When an isolated neutral Sr–Rh atom pair (lowest state identified, atoms colliding head-on, vs. initial relative kinetic energy) is calculated with scalar-relativistic CCSD(T) (remark: not checked against measurements), the distance of closest approach at 10 eV is 1.560 angstrom, the distance of closest approach at 30 eV is 1.369 angstrom, the distance of closest approach at 100 eV is 1.128 angstrom, the distance of closest approach at 300 eV is 0.907 angstrom, the distance of closest approach at 1000 eV is 0.666 angstrom and the distance of closest approach at 3000 eV is 0.4721 angstrom. When a P substitutional on O in indium gallium zinc oxide in P2/m, #10 (cation-ordered structure, O site coordinated by 2 Ga + 2 Zn, average distance 2.03 Å, total magnetic moment 1 μB for q = 0 and 0 μB for q = -1, metastable configuration for q = -1) is calculated with DFT-HSE06 (remark: one charge is never the lowest (negative U); such values missed their lab check), the PL FWHM (0 K, hole capture, initial charge -1) is 0.40 eV. When SiH4 adsorbate on bixbyite Y2O3(111) bearing 3.1 bridging F per nm² from fluorination (molecularly adsorbed at 0.52 per nm²) is calculated with r2SCAN+rVV10 (remark: not checked against measurements), the ΔE_ads (negative means binding) is -0.67 eV. We ran r2SCAN+rVV10 on Pca2₁ ZrO2 with 3.12% Sr on cation sites, compensated by vacancies on 1.56% of O sites ((001) layer biaxially strained by -1%, one Zr31SrO63 quasirandom cell, no configurational averaging) and found that its average effective coordination number of Sr is 6.3, its mean bond distance of Sr to its bonded neighbours is 2.436 angstrom, its average effective coordination number of Zr is 6.7, its mean bond distance of Zr to its bonded neighbours is 2.136 angstrom, its average effective coordination number of O is 3.4 and its mean bond distance of O to its bonded neighbours is 2.136 angstrom. When aqueous-phase Si–O bond scission in the SiO2 cluster model Si(OH)F2-OSiH3 by HF in the presence of HCl (1 M pre-complexed etchant, +3 explicit H2O, associative route) is calculated with ωB97M-V/SMD//B3LYP-D4 (remark: this method missed its lab check), the electronic energy of the pre-reaction complex with respect to the separated reactants is -43.9 kJ/mol, the ΔE_el(separated reactants → TS1, Si–F formation + H transfer) is -25.3 kJ/mol, the electronic energy of the adduct intermediate relative to the separated reactants is -60.1 kJ/mol, the electronic energy of the second transition state (Si–O bond breaking with hydrogen transfer) with respect to the isolated reactants is -24.8 kJ/mol and the electronic energy ΔE of the product complex referenced to the free reactants is -48.0 kJ/mol. We ran HSE06 ΔSCF on a Si atom (bonded to 3 C at 1.81 Å; 0.0 Å from the defect's centre; 1.1 Å into the 4H-SiC from the interface at the Si face (0001) of 4H-SiC) at a Si dangling bond (backed by three C) (charge +1; 1.1 Å into the 4H-SiC from the interface at the Si face (0001) of 4H-SiC) in a stack of atomistic model 2 of SiO2 on the basal planes of 4H-SiC (remark: atoms' shifts narrowly missed their lab check; one small model of the interface; the frozen core made Si's shifts 12% too large in test molecules) and found that its ΔBE (Si 2p, same atom, with defect minus without) is 1.91 eV. When the gas-phase ligand-exchange reaction Zn(C2H5)2 + Si2H6 → ZnH(C2H5) + CH3CH2SiH2SiH3 is calculated with CCSD(T)//ωB97X-D3(BJ) (remark: not checked against measurements; its basis overbinds saddles with such heavy atoms, so the barrier is probably too low), the ΔH‡(298 K) relative to separated reactants on the singlet surface is 120.2 kJ/mol. When the Ir(111) slab with a single Rh-for-Ir substitution at 4.4 Å depth is calculated with rev-vdW-DF2 (remark: this method missed its lab check on pure metals), the formation energy of substitutional Rh on the Ir site (referenced to the elemental solids) is -0.09 eV.